Computed values

| Formula | Symmetry | Case | Theory | Remark | Result | expt. |
|---|---|---|---|---|---|---|
| NaLi4AuO4 | C2/m | - | r2SCAN | - | D_calc 5.10 g/cm³; formation energy with respect to competing phases 15 meV per atom; cohesive energy 3.79 eV atom⁻¹ | - |
| LiScS2 | No. 8 | NM calculation | r2SCAN | - | D_calc 2.68 g/cm³; cohesive energy 4.84 eV atom⁻¹ | - |
| Hf2BTe2 | R-3m | - | r2SCAN+rVV10 | - | average volume per atom 22.4 Å^3/atom | - |
| CrMoO4 | No. 109 | - | r2SCAN | - | ΔHf -2.23 eV atom⁻¹ | - |
| rock-salt tin selenide | - | - | r2SCAN+rVV10 | - | ΔHf -0.44 eV atom⁻¹ | SnSe (Pnma): formation enthalpy -94.1 kJ/mol, or -0.488 eV/atom (298 K) |
| GeSi2O6 | No. 15 | - | PBE | - | average volume per atom 14.0 Å^3/atom | - |
| rock-salt cadmium selenide | - | - | PBEsol | - | D_calc 7.13 g/cm³; Fermi-level density of states 0.27 per eV per atom | CdSe (hexagonal, P63mc): density 5.67 g/cm³ |
| PbC8Bi | Pmmm | - | r2SCAN+rVV10 | - | average volume per atom 15.6 Å^3/atom | - |
| LiYTeSe | No. 160 | - | r2SCAN | - | ΔHf -1.73 eV atom⁻¹ | - |
| Cd3AlSbTe3 | R3m | - | r2SCAN+D3 | - | D_calc 5.46 g/cm³; formation energy with respect to competing phases 20 meV per atom | - |
| Ca2Mn2PdAs3 | No. 194 | - | r2SCAN | - | D_calc 5.02 g/cm³; cohesive energy 3.89 eV atom⁻¹; Fermi-level density of states 0.20 per eV per atom | - |
| PtBiSb | No. 198 | - | r2SCAN+rVV10 | - | D_calc 12.11 g/cm³; formation energy with respect to competing phases 10 meV per atom; cohesive energy 4.21 eV atom⁻¹; Fermi-level density of states 0.17 per eV per atom | - |
| CsTlOF2 | No. 36 | - | HSE06 | - | ΔHf -1.79 eV atom⁻¹ | - |
| perovskite CoInO3 | No. 62 | - | PBE | - | average volume per atom 10.1 Å^3/atom | - |
| EuAl2Se4 | Cccm | - | r2SCAN+rVV10 | the magnetic order is undecided | net magnetization 1.00 μ_B/atom | - |
| bromargyrite (silver bromide) | - | - | AFQMC on cohesion (against r2SCAN+rVV10) | - | AFQMC correction to the cohesive energy -0.12 eV atom⁻¹ | - |
| Cs3LiPb4 | P-4m2 | no spin | PBE | - | D_calc 5.28 g/cm³; cohesive energy 2.18 eV atom⁻¹; Fermi-level density of states 0.02 per eV per atom | - |
| CsCdI3 (cesium cadmium triiodide) | No. 221 | - | r2SCAN | - | D_calc 4.86 g/cm³; formation energy with respect to competing phases 49 meV per atom; cohesive energy 2.23 eV atom⁻¹ | - |
| Sr4Ti3O10 | I4/mmm | - | r2SCAN+rVV10 | - | average volume per atom 12.5 Å^3/atom | - |
| Ra3Ba5Pb4 | No. 6 | - | r2SCAN+rVV10 | - | D_calc 6.65 g/cm³; formation energy with respect to competing phases 20 meV per atom; cohesive energy 3.07 eV atom⁻¹ | - |
| Ca4Ni3C8 | No. 166 | NM calculation | r2SCAN+rVV10 | - | calculated electronic band gap 0.00 eV | - |
| EuHCl | R-3m | - | PBE | - | net magnetization 2.33 μ_B/atom | - |
| RbOH·3H2O | No. 38 | - | r2SCAN+rVV10 | - | formation energy with respect to competing phases 16 meV per atom | - |
| TaRhSn | F-43m | - | r2SCAN+rVV10 | - | calculated electronic band gap 1.23 eV | - |
| L21 SmAu2In | - | - | the free ion's multiplets | - | theoretical free-ion effective moment per f ion at room temperature 1.6 Bohr magnetons | - |
| LiVCl3 | No. 182 | - | r2SCAN+U+rVV10 | - | calculated minimum direct energy gap 3.30 eV | - |
| NiMo2O6 | No. 58 | - | r2SCAN+U | - | net magnetization 0.00 μ_B/atom | - |
| LiCaP | No. 62 | gap: HSE06, wavelength: 589, thickness: 500 | r2SCAN with independent particles and HSE06's gap, where absorption reaches 1 per μm | - | threshold energy hν for an absorption coefficient of 1 per micron 2.55 eV | - |
| K2NiF4-type rubidium tetrafluorozincate | - | - | r2SCAN+rVV10 | - | net magnetization 0.00 μ_B/atom | - |
| NaCu6Se2 | No. 123 | - | r2SCAN+rVV10 | - | D_calc 6.69 g/cm³; formation energy with respect to competing phases 54 meV per atom; cohesive energy 3.74 eV atom⁻¹; Fermi-level density of states 0.20 per eV per atom | - |
| SnP2Se6 | No. 146 | - | DD-RSH-CAM with spin-orbit coupling | - | calculated DD-RSH-CAM Eg(min. direct) − Eg(fundamental) 0.16 eV | - |
| Mg7Zr3As4Se6 | No. 160 | - | r2SCAN+rVV10 | - | ΔHf -1.34 eV atom⁻¹ | - |